Computed values

[DD-PBE0] monoclinic magnesium indium oxide (MgIn2O4) in P21/m, No. 11: computed band gap = 3.74 eV
[PBE0] monoclinic Cd4BeSe2Te3 in Cm, No. 8: computed band gap = 2.09 eV
[DD-r2SCANH] tetragonal barium thioaluminate (BaAl2S4) in I422, No. 97: computed band gap = 5.62 eV [experiment: BaAl2S4 (cubic, Pa-3): band gap = 4.1 eV]
[DD-RSH-CAM] 2H-WSe2 in P63/mmc, at 1.5 GPa: computed band gap = 1.32 eV [experiment: WSe2 (P63/mmc): band gap = 1.2 eV (n-type)]
[HSE06] tetragonal CuVTi2 in P42/mmc, No. 131: computed band gap = 0.00 eV
[HSE06] tetragonal CdBeGeTe4 in I-4, No. 82: computed band gap = 1.14 eV
[HSE06] monoclinic GaInZnGeN4 in Pm, No. 6, keeping the ZnInGaSnN4 lattice: computed band gap = 0.88 eV
[r²SCAN] monoclinic AuRh3Ta2 in Pm, No. 6: computed band gap = 0.00 eV
[DD-r2SCANH] Zn2Ga2S5 in P-3m1: computed band gap = 2.49 eV
[HSE06] trigonal ZrTi2Sr3O9 in P-3m1, No. 164: computed band gap = 3.72 eV
[RS-DDH] rhombohedral Ag6SrF8 in R-3, No. 148, uniaxial strain ε = -1.5% along [1-100]: computed band gap = 3.26 eV
[HSE12] cubic InPtZr6 in Pm-3, No. 200: computed band gap = 0.00 eV
[HLE17] AlB2-type vanadium diboride in P6/mmm, No. 191, +1.5% shear, axes [0001] and [1-100]: computed band gap = 0.00 eV [experiment: unstrained VB2 (P6/mmm): band gap = 0 eV (a metal, no gap)]
[HSE06] orthorhombic AuYSrS3 in Cmcm, No. 63: computed band gap = 2.52 eV
[HSE06] tetragonal NbTaZr in I4mm, No. 107: computed band gap = 0.00 eV
[r2SCAN+SOC] tetragonal AuIrSr4 in P4/mmm, No. 123: computed band gap = 0.00 eV
[HSE06+D3(BJ)] Au2P2SeS3 in P1: computed band gap = 0.61 eV
[PBEsol] monoclinic CdMgSeS in Pc, No. 7: computed band gap = 1.52 eV
[vdW-DF3-opt1] tetragonal Zr2Ta2GeSi in P4mm, No. 99: computed band gap = 0.00 eV
[TASK] trigonal Al2ScN3 in P3m1, No. 156, under an applied pressure of 16 GPa: computed band gap = 4.09 eV
[revPBE0] rhombohedral PdSrH6 in R-3m, No. 166, uniaxial strain ε = -1.5% along [0001]: computed band gap = 3.48 eV
[HSE06] rhombohedral TiHf2N2 in R-3m, No. 166: computed band gap = 0.00 eV
[DD-r2SCANH] trigonal InLiCs2F6 in P-3m1, No. 164, +1.5% shear, axes [11-20] and [0001]: computed band gap = 11.21 eV
[QSGW] tetragonal SnSi5 in I-4m2, No. 119: computed band gap = 0.91 eV